Computed values

We ran PBEsol ΔSCF on r²SCAN+rVV10 geometries on a C atom (bonded to 3 H and O) of intact adsorbed Hf(MeCp)2Me(OMe) on amorphous SiO2 bearing 4.1 fluorine atoms per square nanometer (coverage = 0.69/nm2) (remark: its lab check passed, but had no case like this; one small patch, and a learned potential made the glass; the surface is metastable, as it has a lower form; partly dissociated, with a bond stretched by over 18%) and found that its EB(C 1s) (adsorbate-free surface E_vac = 0, calibrated to one experimental line) is 292.09 eV.